Formula; Symmetry; Functional; Result
Na3BiCd2O6; C2/m; DFT-r2SCAN; "m_e* (DOS) 0.34 m_0; conduction-band effective DOS at 300 K 5e+18 per cm³; spacing of the two lowest CBs 3.45 eV; effective mass (holes) 5.4 m_0; hole density-of-states effective mass 11 m_0; effective density of states at the valence band edge at 300 K 9.2e+20 per cm³"
Ca2LaPaSe6; R3; r2SCAN+rVV10; "m_e* (DOS) 34 m_0; conduction-band effective DOS at 300 K 4.9e+21 per cm³; spacing of the two lowest CBs 0.16 eV; effective mass (holes) 3.4 m_0; hole density-of-states effective mass 11 m_0; effective density of states at the valence band edge at 300 K 8.7e+20 per cm³"
MgZnO2; P3m1; DFT-r2SCAN; "m_e* (DOS) 0.29 m_0; conduction-band effective DOS at 300 K 3.9e+18 per cm³; effective mass (holes) 1.9 m_0; hole density-of-states effective mass 4.7 m_0; effective density of states at the valence band edge at 300 K 2.5e+20 per cm³; energy separation between the two highest valence bands 0.00 eV"
MnIn6Cl8; R-3; r2SCAN+U+rVV10; "m_e* (DOS) 5.1 m_0; conduction-band effective DOS at 300 K 2.9e+20 per cm³; gap to the next-higher conduction band in the same spin channel 0.05 eV; effective mass (holes) 2.3 m_0; hole density-of-states effective mass 6.4 m_0; effective density of states at the valence band edge at 300 K 4.1e+20 per cm³"
Mn4SnO8; C2/m; r2SCAN+U; "m_e* (DOS) 3.3 m_0; conduction-band effective DOS at 300 K 1.5e+20 per cm³; gap to the next-higher conduction band in the same spin channel 0.92 eV; effective mass (holes) 3.8 m_0; hole density-of-states effective mass 4.3 m_0; effective density of states at the valence band edge at 300 K 2.3e+20 per cm³"
Fr2RbEuF6; Fm-3m; DFT-r2SCAN; "m_e* (DOS) 19 m_0; conduction-band effective DOS at 300 K 2.1e+21 per cm³; gap to the next-higher conduction band in the same spin channel 3.63 eV; absolute energy difference between the majority- and minority-spin conduction band edges 3.71 eV; hole density-of-states effective mass 34 m_0; effective density of states at the valence band edge at 300 K 4.9e+21 per cm³"
tetragonal CsAuCl3 perovskite; -; r2SCAN+rVV10; "m_e* (DOS) 1.7 m_0; conduction-band effective DOS at 300 K 5.7e+19 per cm³; spacing of the two lowest CBs 3.04 eV; effective mass (holes) 0.24 m_0; hole density-of-states effective mass 0.90 m_0; effective density of states at the valence band edge at 300 K 2.1e+19 per cm³"
LiBi3S5; C2/m; DFT-r2SCAN; "m_e* (DOS) 0.79 m_0; conduction-band effective DOS at 300 K 1.8e+19 per cm³; spacing of the two lowest CBs 0.06 eV; effective mass (holes) 0.84 m_0; hole density-of-states effective mass 1.6 m_0; effective density of states at the valence band edge at 300 K 5.1e+19 per cm³"
Pb3MgBr8; R-3m; r2SCAN+rVV10; "m_e* (DOS) 1.6 m_0; conduction-band effective DOS at 300 K 5.3e+19 per cm³; spacing of the two lowest CBs 0.29 eV; effective mass (holes) 2.1 m_0; hole density-of-states effective mass 5.3 m_0; effective density of states at the valence band edge at 300 K 3.1e+20 per cm³"
K2PuSnS4; P2/m; r2SCAN+rVV10; "m_e* (DOS) 12 m_0; conduction-band effective DOS at 300 K 9.9e+20 per cm³; gap to the next-higher conduction band in the same spin channel 0.00 eV; effective mass (holes) 2.1 m_0; hole density-of-states effective mass 6.5 m_0; effective density of states at the valence band edge at 300 K 4.2e+20 per cm³"
La2MnScS6; P21/c; DFT-r2SCAN; "m_e* (DOS) 0.85 m_0; conduction-band effective DOS at 300 K 2e+19 per cm³; gap to the next-higher conduction band in the same spin channel 0.12 eV; effective mass (holes) 1.6 m_0; hole density-of-states effective mass 1.7 m_0; effective density of states at the valence band edge at 300 K 5.4e+19 per cm³"
La(CO3)F; P-62m; DFT-r2SCAN; "m_e* (DOS) 21 m_0; conduction-band effective DOS at 300 K 2.5e+21 per cm³; spacing of the two lowest CBs 0.00 eV; effective mass (holes) 2.6 m_0; hole density-of-states effective mass 11 m_0; effective density of states at the valence band edge at 300 K 9.1e+20 per cm³"
Na2PbRhF8; P2/m; DFT-r2SCAN; "m_e* (DOS) 11 m_0; conduction-band effective DOS at 300 K 9.6e+20 per cm³; gap to the next-higher conduction band in the same spin channel 0.01 eV; absolute energy difference between the majority- and minority-spin conduction band edges 2.21 eV; effective mass (holes) 2.8 m_0; hole density-of-states effective mass 2.5 m_0"
RbV2AsO8; P-3; DFT-r2SCAN; "m_e* (DOS) 5.6 m_0; conduction-band effective DOS at 300 K 3.3e+20 per cm³; spacing of the two lowest CBs 0.56 eV; effective mass (holes) 6.5 m_0; hole density-of-states effective mass 20 m_0; effective density of states at the valence band edge at 300 K 2.2e+21 per cm³"
TlPr(SeO3)2; C2/c; DFT-r2SCAN; "m_e* (DOS) 2.0 m_0; conduction-band effective DOS at 300 K 7.2e+19 per cm³; spacing of the two lowest CBs 0.22 eV; effective mass (holes) 3.0 m_0; hole density-of-states effective mass 7.3 m_0; effective density of states at the valence band edge at 300 K 5e+20 per cm³"
CuNi2(SeO3)2Cl2; C2/m; r2SCAN+U+rVV10; "m_e* (DOS) 13 m_0; conduction-band effective DOS at 300 K 1.2e+21 per cm³; gap to the next-higher conduction band in the same spin channel 1.39 eV; effective mass (holes) 2.3 m_0; hole density-of-states effective mass 4.1 m_0; effective density of states at the valence band edge at 300 K 2.1e+20 per cm³"
Ti2VO4; Fdd2; r2SCAN+U; "m_e* (DOS) 2.1 m_0; conduction-band effective DOS at 300 K 7.9e+19 per cm³; gap to the next-higher conduction band in the same spin channel 0.16 eV; absolute energy difference between the majority- and minority-spin conduction band edges 0.55 eV; effective mass (holes) 3.9 m_0; hole density-of-states effective mass 4.0 m_0"
PbMnVCl6; P-31c; r2SCAN+U+rVV10; "m_e* (DOS) 2.0 m_0; conduction-band effective DOS at 300 K 7.1e+19 per cm³; gap to the next-higher conduction band in the same spin channel 0.25 eV; effective mass (holes) 25 m_0; hole density-of-states effective mass 24 m_0; effective density of states at the valence band edge at 300 K 2.9e+21 per cm³"
Tl3MoBr2Cl6; P-1; r2SCAN+U+rVV10; "m_e* (DOS) 2.4 m_0; conduction-band effective DOS at 300 K 9.5e+19 per cm³; gap to the next-higher conduction band in the same spin channel 0.00 eV; effective mass (holes) 2.6 m_0; hole density-of-states effective mass 4.6 m_0; effective density of states at the valence band edge at 300 K 2.5e+20 per cm³"
C22H24N4NiO8; P-1; r2SCAN+rVV10; "m_e* (DOS) 8.9 m_0; conduction-band effective DOS at 300 K 6.7e+20 per cm³; gap to the next-higher conduction band in the same spin channel 0.00 eV; absolute energy difference between the majority- and minority-spin conduction band edges 0.02 eV; effective mass (holes) 2.0 m_0; hole density-of-states effective mass 2.2 m_0"
CsK2V3F12; P-1; r2SCAN+U; "m_e* (DOS) 19 m_0; conduction-band effective DOS at 300 K 2.1e+21 per cm³; gap to the next-higher conduction band in the same spin channel 0.01 eV; absolute energy difference between the majority- and minority-spin conduction band edges 1.23 eV; effective mass (holes) 43 m_0; hole density-of-states effective mass 14 m_0"
LuCo(CO3)2; R-3; r2SCAN+U; "m_e* (DOS) 1.0 m_0; conduction-band effective DOS at 300 K 2.5e+19 per cm³; gap to the next-higher conduction band in the same spin channel 0.33 eV; hole density-of-states effective mass 33 m_0; effective density of states at the valence band edge at 300 K 4.8e+21 per cm³; VB1–VB2 splitting in the spin channel of the VBM 0.00 eV"
La2BiO5; C2; DFT-r2SCAN; "m_e* (DOS) 1.2 m_0; conduction-band effective DOS at 300 K 3.4e+19 per cm³; spacing of the two lowest CBs 2.43 eV; effective mass (holes) 5.0 m_0; hole density-of-states effective mass 7.0 m_0; effective density of states at the valence band edge at 300 K 4.6e+20 per cm³"
Li3Zn2SbO6; C2/m; DFT-r2SCAN; "m_e* (DOS) 0.43 m_0; conduction-band effective DOS at 300 K 7.1e+18 per cm³; spacing of the two lowest CBs 3.22 eV; effective mass (holes) 2.6 m_0; hole density-of-states effective mass 4.9 m_0; effective density of states at the valence band edge at 300 K 2.7e+20 per cm³"
Ba3CaSn2; Ibam; DFT-r2SCAN; "m_e* (DOS) 0.27 m_0; conduction-band effective DOS at 300 K 3.5e+18 per cm³; spacing of the two lowest CBs 0.31 eV; effective mass (holes) 0.48 m_0; hole density-of-states effective mass 0.64 m_0; effective density of states at the valence band edge at 300 K 1.3e+19 per cm³"
TlCoInCl6; C2; r2SCAN+U+rVV10; "m_e* (DOS) 11 m_0; conduction-band effective DOS at 300 K 9.8e+20 per cm³; gap to the next-higher conduction band in the same spin channel 0.57 eV; effective mass (holes) 1.3 m_0; hole density-of-states effective mass 1.9 m_0; effective density of states at the valence band edge at 300 K 6.4e+19 per cm³"
K4MgU3N8; R-3m; DFT-r2SCAN; "m_e* (DOS) 2.5 m_0; conduction-band effective DOS at 300 K 1e+20 per cm³; spacing of the two lowest CBs 0.32 eV; effective mass (holes) 5.2 m_0; hole density-of-states effective mass 13 m_0; effective density of states at the valence band edge at 300 K 1.1e+21 per cm³"
C10H10MnN8O6; P-1; r2SCAN+rVV10; "m_e* (DOS) 2.3 m_0; conduction-band effective DOS at 300 K 8.7e+19 per cm³; gap to the next-higher conduction band in the same spin channel 0.07 eV; absolute energy difference between the majority- and minority-spin conduction band edges 0.02 eV; effective mass (holes) 45 m_0; hole density-of-states effective mass 11 m_0"
FrK2CoO2; I4/mmm; DFT-r2SCAN; "m_e* (DOS) 3.0 m_0; conduction-band effective DOS at 300 K 1.3e+20 per cm³; gap to the next-higher conduction band in the same spin channel 0.51 eV; effective mass (holes) 8.7 m_0; hole density-of-states effective mass 15 m_0; effective density of states at the valence band edge at 300 K 1.4e+21 per cm³"
TlAsTe2; R3m; r2SCAN+rVV10; "m_e* (DOS) 0.69 m_0; conduction-band effective DOS at 300 K 1.4e+19 per cm³; spacing of the two lowest CBs 2.50 eV; effective mass (holes) 0.47 m_0; hole density-of-states effective mass 0.69 m_0; effective density of states at the valence band edge at 300 K 1.4e+19 per cm³"
LiLaO2; P21/c; DFT-r2SCAN; "m_e* (DOS) 2.5 m_0; conduction-band effective DOS at 300 K 9.9e+19 per cm³; spacing of the two lowest CBs 0.13 eV; effective mass (holes) 2.3 m_0; hole density-of-states effective mass 3.6 m_0; effective density of states at the valence band edge at 300 K 1.7e+20 per cm³"
K2LaPuSe4; P2/m; r2SCAN+rVV10; "m_e* (DOS) 7.3 m_0; conduction-band effective DOS at 300 K 5e+20 per cm³; gap to the next-higher conduction band in the same spin channel 0.00 eV; absolute energy difference between the majority- and minority-spin conduction band edges 0.83 eV; effective mass (holes) 9.2 m_0; hole density-of-states effective mass 3.6 m_0"